Relaxed structures from a DFT study of interstitial Si near the interface of SiO2 on Si3N4

They can include metastable forms and reference structures, such as a clean host or a free molecule. Learned potentials proposed many of the starting structures, and made any amorphous part.

A periodic cell (H11N81O75Si98, charge +2), relaxed in r2SCAN:
265
Lattice="11.3 0 0 0 11.3 0 0.0291 0.0511 25.4063" pbc="T T T"
O 6.298 10.143 0.133
Si 6.866 8.626 0.247
N 1.794 6.467 0.324
Si 3.219 9.737 0.317
O 10.503 10.586 0.309
O 9.011 5.887 0.378
N 10.719 7.859 0.411
Si 9.632 2.252 0.68
O 4.986 5.916 0.772
N 4.186 8.363 0.804
O 11.089 2.946 0.917
N 1.673 9.269 0.861
Si 1.155 2.013 1.056
Si 6.125 4.8 1.078
N 3.777 11.152 1.089
N 8.302 3.101 1.277
Si 3.481 3.824 1.317
Si 5.512 10.916 1.283
Si 10.017 6.615 1.416
N 6.267 1.043 1.613
O 2.561 2.533 1.665
N 5.091 3.513 1.715
N 9.263 0.869 1.815
N 6.627 7.962 1.826
Si 10.619 11.126 1.878
N 11.213 5.505 1.994
Si 1.533 6.129 1.954
Si 7.776 1.599 2.068
N 0.676 0.879 2.212
N 2.723 4.961 2.327
N 7.11 5.286 2.423
Si 5.03 8.415 2.374
Si 1.304 9.191 2.568
Si 5.521 2.16 2.724
Si 8.039 3.896 2.791
N 10.98 9.766 2.843
N 5.206 10.053 2.797
N 9.154 7.109 2.9
Si 3.759 11.021 2.888
Si 7.397 6.925 2.953
H 10.267 9.052 2.95
N 1.481 7.54 3.062
N 7.08 2.552 3.406
Si 10.985 4.611 3.448
H 3.629 6.875 3.467
N 2.384 10.179 3.507
N 4.309 1.266 3.635
N 0.884 3.421 3.734
N 9.494 3.843 3.725
N 4.404 7.483 3.687
Si 0.708 1.692 3.828
Si 2.389 4.239 3.843
H 9.718 1.846 4.076
N 10.462 1.275 4.443
Si 9.661 6.714 4.539
N 11.165 5.992 4.637
N 6.829 7.375 4.585
N 2.42 5.665 4.728
Si 1.345 6.915 4.713
N 1.956 1.136 4.907
N 3.438 3.52 4.992
Si 3.523 1.857 5.106
N 8.442 5.543 5.117
Si 1.891 10.709 5.092
H 7.406 2.449 5.199
Si 5.245 7.204 5.157
Si 9.029 4.003 5.443
N 0.325 10.396 5.669
Si 10.278 0.298 5.772
Si 7.788 6.831 5.928
N 9.269 7.766 5.859
N 8.058 2.696 5.956
Si 3.311 4.982 5.956
N 4.867 5.663 6.029
N 1.852 7.695 6.208
N 3.071 10.14 6.239
H 10.877 4.957 6.34
N 8.918 10.671 6.277
H 5.557 10.668 6.422
N 10.19 4.268 6.631
N 5.064 8.27 6.56
N 4.171 1.528 6.693
Si 3.352 8.519 6.79
Si 9.293 9.073 6.899
Si 4.284 11.124 6.968
N 10.737 0.844 7.308
N 2.28 5.164 7.375
Si 5.79 5.266 7.439
N 7.005 6.546 7.409
Si 0.361 10.632 7.372
Si 7.464 2.483 7.545
N 6.06 3.538 7.659
Si 1.825 6.788 7.732
Si 7.982 10.89 7.748
N 7.698 9.155 7.763
N 6.798 0.862 7.929
Si 6.33 8.13 7.852
N 10.764 9.284 7.962
Si 4.674 2.544 8.089
N 1.628 0.194 8.166
Si 10.252 3.784 8.226
N 0.586 3.149 8.276
N 3.157 7.692 8.327
Si 0.529 1.486 8.402
N 8.923 2.712 8.504
Si 1.957 4.054 8.625
N 4.221 10.835 8.707
N 3.265 3.08 8.893
N 4.897 5.539 8.864
N 0.587 6.948 8.953
Si 5.666 0.368 9.243
N 8.882 11.165 9.195
Si 0.243 8.601 9.303
Si 4.288 7.018 9.434
Si 2.604 10.957 9.442
N 5.613 8.143 9.476
Si 9.399 1.47 9.587
N 10.212 4.847 9.577
H 5.29 4.992 9.624
N 5.1 1.855 9.724
N 1.706 9.536 9.9
N 11.083 1.277 9.975
H 9.341 4.855 10.087
N 1.696 4.816 10.171
Si 0.234 5.725 10.185
N 6.467 10.649 10.323
Si 3.57 2.29 10.419
N 2.416 0.985 10.697
Si 8.057 11.179 10.676
Si 5.868 9.137 10.841
N 10.898 8.687 10.902
N 8.428 1.581 10.989
N 3.832 6.511 11.042
H 8.778 7.052 11.049
Si 2.917 5.018 11.341
Si 0.651 0.882 11.364
Si 1.155 9.226 11.48
N 3.67 3.482 11.722
N 11.152 6.246 11.835
Si 9.963 7.543 11.763
N 4.461 9.183 11.932
O 7.022 8.741 11.963
N 8.705 10.76 12.25
Si 3.746 7.653 12.313
N 0.916 10.688 12.299
Si 9.072 1.182 12.494
N 2.019 8.043 12.49
N 10.772 1.619 12.603
O 2.23 5.418 12.786
O 5.628 4.748 12.93
Si 1.136 6.596 12.903
Si 7.426 9.956 13.006
N 6.079 11.083 13.065
Si 4.532 3.552 13.246
N 9.645 8.172 13.336
Si 4.606 10.259 13.314
H 10.091 9.082 13.419
O 5.399 2.262 13.635
O 3.242 11.104 13.583
O 8.046 1.648 13.698
N 4.649 7.045 13.777
Si 1.665 10.798 13.801
Si 6.031 5.958 13.914
O 7.465 6.769 13.94
Si 6.511 1.17 13.979
Si 0.102 1.94 14.123
O 1.2 3.121 14.17
O 0.842 6.838 14.531
Si 8.441 7.965 14.532
O 0.913 0.624 14.639
O 3.608 3.794 14.625
N 7.583 9.457 14.666
O 1.409 9.508 14.784
N 4.858 9.564 14.921
O 10.282 2.255 15.23
Si 4.606 7.941 15.219
O 6.192 5.168 15.335
Si 1.503 8.047 15.334
Si 2.251 3.317 15.392
O 6.398 0.556 15.501
Si 6.314 10.22 15.645
O 3.059 7.678 15.892
O 9.153 7.768 15.983
O 2.434 1.907 16.236
O 5.57 7.379 16.406
O 1.501 4.372 16.458
Si 6.322 5.948 16.733
Si 10.245 1.965 16.808
O 10.473 5.743 16.833
O 1.059 8.035 16.971
O 8.758 1.5 17.145
O 0.096 0.917 17.245
Si 9.289 6.769 17.245
O 6.18 9.945 17.25
Si 1.702 0.928 17.34
Si 0.176 4.618 17.422
O 7.806 6.111 17.357
O 1.991 10.56 17.439
O 10.602 3.3 17.634
Si 2.555 6.907 17.629
O 5.449 5.116 17.768
Si 1.243 9.311 18.103
O 4.69 2.759 18.359
Si 7.98 1.77 18.531
O 7.292 3.241 18.533
Si 5.85 10.753 18.626
O 4.374 0.117 18.75
O 6.821 0.706 18.714
O 2.271 1.534 18.724
Si 5.811 3.871 18.731
O 9.714 7.477 18.66
O 11.127 9.634 18.718
O 0.602 5.145 18.89
O 2.255 8.235 19.021
Si 3.843 1.609 19.129
Si 9.979 8.8 19.578
O 9.059 1.483 19.686
O 8.576 9.546 19.771
O 6.049 9.81 19.931
O 5.769 4.566 20.182
O 3.89 6.535 20.269
Si 0.747 4.944 20.508
Si 2.577 7.406 20.608
O 3.939 2.079 20.664
O 1.893 3.824 20.674
O 1.329 6.441 20.923
Si 7.38 9.825 20.868
O 10.671 8.743 21.043
Si 4.911 5.542 21.136
Si 8.97 0.989 21.229
O 10.668 4.53 21.273
Si 3.147 3.207 21.511
O 7.669 11.317 21.473
O 10.24 0.05 21.566
O 2.859 8.548 21.676
O 8.957 2.408 22.006
O 4.023 4.493 21.985
O 5.853 6.493 21.99
O 7.293 8.688 22.006
Si 10.844 9.972 22.151
O 1.118 10.306 22.371
Si 10.041 3.536 22.465
O 2.636 2.417 22.785
Si 6.846 7.39 22.905
O 11.288 2.66 22.969
Si 2.181 9.259 22.992
O 8.135 6.491 23.294
O 10.121 9.457 23.484
Si 1.402 2.918 23.679
O 9.339 4.321 23.687
O 1.462 4.606 23.7
O 1.285 8.158 23.769
O 3.671 6.54 23.974
O 3.237 9.852 24.058
N 6.108 7.784 24.387
Si 8.343 5.354 24.452
Si 2.537 5.493 24.567
H 9.536 1.818 24.714
O 1.503 1.862 24.898
O 6.918 4.771 25.005
Si 4.695 7.164 25.124
Si 9.954 9.264 25.088
O 3.342 4.222 25.169
O 8.435 8.875 25.33
Si 1.075 7.989 25.373

A periodic cell (H11N81O75Si98, charge +3, net moment 1 μB), relaxed in r2SCAN:
265
Lattice="11.3 0 0 0 11.3 0 0.0291 0.0511 25.4063" pbc="T T T"
O 6.289 10.13 0.138
Si 6.853 8.612 0.24
O 8.972 5.91 0.347
N 1.786 6.472 0.331
Si 3.209 9.733 0.338
O 10.48 10.575 0.314
N 10.702 7.857 0.424
Si 9.635 2.233 0.671
O 4.97 5.917 0.787
N 4.174 8.357 0.823
O 11.078 2.944 0.927
N 1.66 9.273 0.874
Si 1.143 2.003 1.057
Si 6.095 4.788 1.077
N 3.768 11.144 1.106
N 8.293 3.077 1.241
Si 3.463 3.813 1.318
Si 5.5 10.902 1.285
Si 10.002 6.598 1.396
N 6.248 1.035 1.599
O 2.547 2.521 1.668
N 5.073 3.504 1.721
N 9.259 0.861 1.834
N 6.628 7.953 1.831
Si 10.615 11.109 1.876
Si 7.759 1.579 2.041
N 11.203 5.504 1.981
Si 1.529 6.131 1.957
N 0.657 0.875 2.219
N 2.71 4.955 2.326
N 7.105 5.264 2.412
Si 5.028 8.405 2.384
Si 1.301 9.19 2.581
Si 5.51 2.148 2.721
Si 8.031 3.868 2.744
N 5.207 10.042 2.807
Si 7.399 6.899 2.932
N 9.148 7.066 2.917
H 10.261 9.042 2.946
N 10.972 9.759 2.855
Si 3.758 11.012 2.902
N 1.485 7.538 3.064
N 7.081 2.537 3.385
Si 10.983 4.62 3.433
H 3.683 6.824 3.475
N 2.38 10.176 3.516
N 4.307 1.257 3.641
N 0.873 3.43 3.74
N 9.471 3.874 3.696
N 4.437 7.458 3.7
Si 0.7 1.698 3.833
Si 2.386 4.239 3.847
H 9.677 1.568 3.884
N 10.454 1.314 4.47
N 11.185 5.993 4.637
Si 9.697 6.74 4.554
N 6.873 7.235 4.603
N 2.442 5.668 4.726
Si 1.373 6.922 4.716
N 1.947 1.141 4.908
N 3.433 3.515 4.99
Si 3.52 1.853 5.112
Si 1.891 10.71 5.102
H 7.391 2.384 5.198
Si 5.26 7.154 5.178
N 8.547 5.517 5.28
Si 9.041 3.888 5.394
N 0.328 10.394 5.677
Si 10.282 0.297 5.777
N 8.043 2.647 5.949
N 9.281 7.785 5.864
Si 3.314 4.973 5.962
N 4.877 5.64 6.045
Si 7.824 6.838 5.997
N 1.868 7.705 6.2
N 3.086 10.145 6.235
H 10.923 4.892 6.265
N 8.918 10.678 6.277
H 5.564 10.664 6.43
N 5.093 8.259 6.542
N 10.209 4.239 6.588
N 4.178 1.53 6.688
Si 3.373 8.525 6.781
Si 9.311 9.095 6.918
Si 4.293 11.129 6.976
N 10.744 0.861 7.297
N 2.278 5.173 7.366
N 7.011 6.546 7.443
Si 0.371 10.645 7.379
Si 5.794 5.258 7.466
Si 7.452 2.473 7.554
N 6.062 3.534 7.657
Si 1.838 6.804 7.731
N 7.712 9.158 7.766
Si 7.986 10.899 7.759
N 6.795 0.863 7.931
Si 6.339 8.139 7.876
N 10.769 9.299 7.962
Si 4.665 2.544 8.091
N 1.636 0.221 8.156
N 0.559 3.187 8.233
Si 10.229 3.812 8.245
N 3.184 7.694 8.312
Si 0.529 1.506 8.395
N 8.918 2.731 8.494
Si 1.956 4.075 8.625
N 4.222 10.842 8.706
N 3.246 3.076 8.879
N 4.897 5.535 8.877
N 0.599 6.964 8.938
N 8.893 11.189 9.193
Si 5.664 0.373 9.254
Si 0.251 8.616 9.306
Si 4.298 7.022 9.448
Si 2.603 10.973 9.444
N 10.195 4.905 9.549
N 5.621 8.15 9.479
Si 9.405 1.492 9.597
H 5.276 4.988 9.643
N 5.094 1.865 9.716
N 1.705 9.551 9.88
N 11.097 1.325 9.967
H 9.336 4.907 10.081
N 1.689 4.819 10.165
Si 0.241 5.754 10.186
N 6.48 10.655 10.313
Si 3.567 2.302 10.424
N 2.417 1 10.687
Si 8.066 11.194 10.685
N 10.901 8.7 10.892
Si 5.877 9.146 10.855
N 8.441 1.601 10.993
N 3.838 6.512 11.039
H 8.781 7.066 11.037
Si 2.915 5.027 11.349
Si 0.658 0.897 11.372
Si 1.163 9.234 11.474
N 3.676 3.493 11.714
N 11.154 6.258 11.821
Si 9.964 7.555 11.758
N 4.471 9.191 11.923
O 7.047 8.751 11.952
N 8.722 10.776 12.244
Si 3.75 7.661 12.316
N 0.927 10.703 12.278
N 2.023 8.037 12.434
Si 9.091 1.196 12.502
N 10.791 1.639 12.605
O 2.221 5.421 12.78
O 5.636 4.759 12.931
Si 1.135 6.613 12.912
Si 7.452 9.959 13.009
N 6.101 11.085 13.055
Si 4.55 3.557 13.244
N 9.635 8.177 13.323
Si 4.619 10.269 13.314
H 10.163 9.032 13.475
O 3.257 11.125 13.547
O 5.423 2.264 13.605
O 8.066 1.656 13.703
N 4.654 7.063 13.766
Si 1.683 10.785 13.792
Si 6.021 5.981 13.911
O 7.465 6.775 13.941
Si 6.528 1.172 13.972
Si 0.134 1.946 14.133
O 1.224 3.134 14.188
O 0.817 6.862 14.507
Si 8.445 7.966 14.529
O 0.937 0.623 14.629
O 3.639 3.783 14.625
O 1.435 9.475 14.699
N 7.601 9.463 14.665
N 4.87 9.572 14.908
O 10.321 2.272 15.247
Si 4.525 7.955 15.225
O 6.183 5.189 15.342
Si 2.283 3.325 15.405
Si 1.495 8.038 15.383
O 6.41 0.56 15.494
Si 6.318 10.219 15.626
O 3.028 7.705 15.826
O 9.161 7.764 15.973
O 2.445 1.907 16.251
O 5.537 7.4 16.415
O 1.584 4.409 16.475
Si 6.338 5.997 16.715
Si 10.308 1.994 16.827
O 10.479 5.727 16.855
O 0.812 8.185 16.86
O 8.805 1.579 17.168
Si 9.316 6.783 17.239
O 6.196 9.955 17.239
O 0.115 0.894 17.251
Si 1.723 0.9 17.344
Si 0.254 4.661 17.416
O 7.815 6.142 17.36
O 2.024 10.541 17.468
O 10.733 3.307 17.664
O 5.477 5.17 17.798
Si 1.194 9.262 17.989
Si 3.277 6.705 18.307
O 4.696 2.797 18.361
Si 8.015 1.792 18.545
O 7.311 3.264 18.581
Si 5.881 10.771 18.603
O 6.863 0.717 18.703
O 2.287 1.535 18.726
Si 5.834 3.884 18.722
O 9.729 7.49 18.664
O 4.415 0.149 18.757
O 11.19 9.651 18.808
O 0.693 5.212 18.895
Si 3.853 1.626 19.119
O 2.212 8.105 19.061
Si 10.014 8.802 19.585
O 9.076 1.503 19.716
O 8.61 9.548 19.802
O 6.068 9.807 19.903
O 3.724 6.537 20.092
O 5.74 4.604 20.178
Si 0.685 4.917 20.504
O 3.939 2.12 20.657
O 1.815 3.782 20.679
Si 2.367 7.458 20.662
Si 7.386 9.824 20.856
Si 4.868 5.544 21.116
O 1.259 6.386 21.054
O 10.689 8.714 21.072
Si 8.959 0.977 21.244
O 10.596 4.498 21.239
Si 3.091 3.203 21.493
O 7.656 11.312 21.477
O 10.231 11.341 21.587
O 2.846 8.514 21.726
O 3.908 4.564 21.927
O 5.688 6.625 21.916
O 7.27 8.691 22.005
O 8.921 2.382 22.051
Si 10.84 9.963 22.154
O 1.117 10.31 22.385
Si 10.005 3.52 22.463
O 2.634 2.438 22.801
Si 6.777 7.407 22.879
O 11.273 2.668 22.961
Si 2.166 9.275 23.03
O 8.011 6.417 23.226
O 10.118 9.448 23.489
Si 1.38 2.918 23.683
O 9.322 4.323 23.69
O 1.433 4.604 23.722
O 1.269 8.168 23.79
O 3.653 6.532 23.983
O 3.238 9.853 24.081
Si 8.296 5.341 24.431
N 6.077 7.776 24.386
Si 2.514 5.488 24.576
H 9.56 1.773 24.713
O 1.479 1.854 24.897
O 6.884 4.75 25.008
Si 4.669 7.158 25.136
Si 9.937 9.254 25.084
O 3.33 4.219 25.172
O 8.418 8.851 25.308
Si 1.06 7.992 25.391

A periodic cell (H11N81O75Si98, charge +3, net moment 1 μB), relaxed in r2SCAN:
265
Lattice="11.3 0 0 0 11.3 0 0.0291 0.0511 25.4063" pbc="T T T"
O 6.311 10.231 0.115
N 1.869 6.445 0.238
Si 7.065 8.828 0.242
Si 5.276 7.288 0.336
O 8.588 9.115 0.273
Si 3.224 9.738 0.317
O 10.7 10.66 0.325
O 9.058 5.866 0.367
N 10.765 7.871 0.426
Si 9.637 2.204 0.652
O 5.046 5.785 0.69
O 11.076 2.906 0.932
N 4.202 8.41 0.942
N 1.712 9.24 0.881
Si 1.131 1.951 1.05
Si 6.208 4.657 0.994
N 3.786 11.152 1.103
Si 3.502 3.83 1.189
N 8.308 3.061 1.256
Si 5.505 10.97 1.276
Si 10.062 6.615 1.388
O 2.557 2.549 1.489
N 6.282 1.067 1.607
N 5.103 3.464 1.634
N 6.525 7.888 1.725
N 9.278 0.83 1.835
Si 1.613 6.128 1.893
Si 10.679 11.131 1.909
N 11.275 5.528 1.965
Si 7.793 1.572 2.076
N 0.701 0.897 2.292
N 2.79 4.949 2.268
N 7.127 5.241 2.366
Si 5.02 8.545 2.511
Si 1.345 9.186 2.572
Si 5.531 2.177 2.712
Si 8.076 3.869 2.753
N 5.28 10.158 2.842
Si 7.402 6.853 2.911
N 9.145 7.081 2.882
H 10.299 9.043 2.929
N 11.017 9.755 2.86
Si 3.765 11.074 2.898
N 1.553 7.534 3.032
N 7.099 2.559 3.4
Si 11.035 4.642 3.413
H 3.582 7.052 3.529
N 2.419 10.191 3.511
N 4.299 1.316 3.617
N 0.933 3.458 3.714
N 9.522 3.893 3.685
Si 2.454 4.262 3.798
N 4.43 7.553 3.755
H 9.709 1.641 3.892
Si 0.728 1.737 3.861
N 10.473 1.373 4.487
Si 9.702 6.754 4.531
N 11.2 6.024 4.612
N 6.86 7.258 4.554
N 2.473 5.689 4.683
Si 1.392 6.932 4.689
N 1.972 1.163 4.924
N 3.47 3.545 4.977
Si 3.537 1.886 5.115
Si 1.907 10.732 5.099
H 7.408 2.437 5.19
N 8.551 5.537 5.231
Si 5.269 7.18 5.202
Si 9.071 3.926 5.388
N 0.335 10.424 5.654
Si 10.282 0.324 5.764
N 9.272 7.813 5.826
N 8.063 2.689 5.941
Si 3.319 4.999 5.944
N 4.881 5.667 6.041
Si 7.826 6.851 5.957
N 1.887 7.72 6.174
N 3.096 10.161 6.23
H 10.951 4.926 6.278
N 8.915 10.705 6.253
H 5.57 10.686 6.417
N 10.24 4.263 6.586
N 5.108 8.287 6.551
N 4.197 1.551 6.678
Si 3.383 8.544 6.78
Si 9.306 9.118 6.888
Si 4.301 11.15 6.97
N 10.74 0.882 7.283
N 2.268 5.195 7.334
N 7.02 6.568 7.41
Si 0.372 10.668 7.358
Si 7.459 2.499 7.54
Si 5.803 5.279 7.459
N 6.069 3.558 7.641
Si 1.835 6.829 7.714
N 7.718 9.18 7.746
Si 7.989 10.922 7.746
N 6.801 0.888 7.917
Si 6.353 8.158 7.877
N 10.763 9.321 7.927
N 1.64 0.251 8.123
Si 4.672 2.571 8.082
N 0.556 3.211 8.226
Si 10.224 3.838 8.242
N 3.185 7.705 8.304
Si 0.527 1.524 8.377
N 8.919 2.754 8.482
Si 1.96 4.107 8.607
N 4.221 10.865 8.695
N 3.248 3.108 8.856
N 4.909 5.558 8.868
N 0.584 6.992 8.907
Si 5.664 0.397 9.244
N 8.894 11.206 9.18
Si 0.233 8.644 9.282
Si 4.303 7.04 9.449
Si 2.595 11.002 9.421
N 10.184 4.936 9.534
N 5.625 8.169 9.472
Si 9.398 1.512 9.584
H 5.28 5.008 9.636
N 5.091 1.891 9.7
N 1.683 9.585 9.841
N 11.093 1.35 9.941
N 1.687 4.861 10.134
H 9.342 4.907 10.093
Si 0.229 5.79 10.166
N 6.476 10.674 10.295
Si 3.562 2.33 10.408
N 2.405 1.034 10.649
Si 8.062 11.211 10.675
N 10.877 8.736 10.865
Si 5.868 9.168 10.853
N 8.431 1.62 10.972
N 3.854 6.527 11.04
H 8.761 7.103 10.986
Si 2.909 5.052 11.333
Si 0.647 0.923 11.352
Si 1.148 9.263 11.44
N 3.663 3.517 11.691
Si 9.931 7.587 11.73
N 11.12 6.287 11.791
O 7.043 8.782 11.936
N 4.463 9.204 11.923
N 0.955 10.736 12.248
N 8.713 10.8 12.233
Si 3.722 7.682 12.315
N 1.995 8.034 12.333
Si 9.072 1.222 12.491
N 10.781 1.646 12.572
O 2.182 5.436 12.744
O 5.58 4.811 12.939
Si 1.114 6.643 12.867
Si 7.44 9.987 13.002
N 6.091 11.108 13.038
Si 4.515 3.592 13.24
N 9.581 8.186 13.299
Si 4.612 10.3 13.307
H 10.111 9.036 13.471
O 3.313 11.264 13.468
O 5.392 2.303 13.609
O 8.026 1.687 13.668
Si 1.759 10.865 13.738
N 4.531 7.08 13.821
O 7.372 6.817 13.916
Si 6.494 1.2 13.964
Si 5.941 6.011 13.954
Si 0.103 1.948 14.114
O 1.146 3.175 14.172
O 0.838 6.935 14.46
Si 8.384 7.975 14.513
O 1.737 9.479 14.542
O 0.942 0.633 14.601
O 3.572 3.864 14.576
N 7.562 9.486 14.648
N 4.818 9.588 14.908
O 10.218 2.208 15.158
Si 4.457 7.978 15.282
Si 1.433 8.143 15.344
Si 2.22 3.418 15.373
O 6.131 5.221 15.37
O 6.372 0.574 15.477
Si 6.285 10.234 15.622
O 9.095 7.77 15.942
O 2.936 7.742 16.025
O 2.45 2.017 16.188
O 1.499 4.458 16.449
O 5.467 7.394 16.444
O 0.52 8.532 16.6
Si 10.183 2.071 16.759
Si 6.295 5.987 16.779
O 10.573 5.919 16.931
O 8.744 1.505 17.15
O 6.184 9.937 17.221
O 1.9 10.742 17.247
O 0.089 1.14 17.259
Si 1.692 1.068 17.288
Si 9.291 6.851 17.252
Si 0.193 4.694 17.438
O 7.802 6.168 17.359
O 10.443 3.482 17.47
O 5.492 5.115 17.846
Si 1.044 9.497 17.811
Si 3.057 7.275 18.087
Si 7.968 1.742 18.538
O 4.703 2.804 18.624
O 7.319 3.225 18.551
O 2.139 8.498 18.574
Si 5.825 10.738 18.59
O 4.352 0.107 18.651
O 6.801 0.685 18.715
O 2.282 1.622 18.685
O 9.68 7.586 18.654
O 11.068 9.815 18.728
Si 5.877 3.895 18.833
O 0.688 4.947 18.958
Si 3.823 1.555 19.168
Si 9.989 8.9 19.557
O 9.009 1.429 19.724
O 8.546 9.57 19.807
O 5.997 9.778 19.895
O 5.984 4.611 20.279
Si 0.774 4.748 20.566
O 3.824 1.729 20.769
O 3.834 6.181 20.765
Si 7.312 9.766 20.85
O 1.982 3.71 20.878
O 10.646 8.771 21.046
O 1.218 6.215 21.147
O 10.662 4.275 21.249
Si 8.868 0.917 21.252
Si 5.028 5.252 21.393
O 7.582 11.233 21.529
Si 3.193 2.929 21.642
O 10.174 11.339 21.612
Si 2.637 6.736 21.72
O 2.814 8.349 21.822
O 7.179 8.572 21.96
O 8.807 2.325 22.062
O 4.327 3.986 22.115
Si 10.838 9.978 22.141
Si 10.002 3.358 22.444
O 5.844 6.24 22.372
O 1.122 10.33 22.362
O 2.585 2.232 22.941
O 11.181 2.36 22.918
Si 6.897 7.312 22.95
Si 2.171 9.275 22.984
O 2.872 6.118 23.205
O 8.25 6.493 23.311
O 10.105 9.494 23.519
Si 1.24 2.592 23.72
O 9.412 4.235 23.688
O 1.2 8.258 23.799
O 1.151 4.216 24.054
O 3.249 9.831 24.081
Si 8.446 5.304 24.411
Si 2.294 5.3 24.46
N 6.341 7.841 24.508
H 9.516 1.736 24.706
O 1.309 1.52 24.936
O 7.01 4.713 24.948
O 3.423 4.302 25.053
Si 10.11 9.351 25.12
Si 1.121 7.971 25.369
